Simulation summary

| Compound | Symmetry | Case | Functional | Remark | Result |
|---|---|---|---|---|---|
| Hf₃Si₂ | P4/mbm, #127 | -3% biaxial strain parallel to (110), zero out-of-plane strain | PBEsol | - | calculated band gap E_g 0.00 eV |
| Sn₂Rh | Fm3̄m, #225 | - | PBEsol | without LO-TO splitting | highest-frequency Γ mode without LO–TO splitting 164 cm⁻¹ |
| ordered Ba₀.₅Sr₀.₅Te | R3̄m, #166 | uniaxial strain ∥ [112̄0]: +1.5% | HSE06 | - | calculated smallest valence-to-conduction band gap at the same k-point 2.913 eV; energy difference ΔE with respect to the unstrained lattice 1.102 meV/atom; uniaxial tensile stress (negative in compression) 0.602 GPa |
| SrAu2Sn | R-3m | - | HSE06 | - | formation energy -0.55 eV per atom |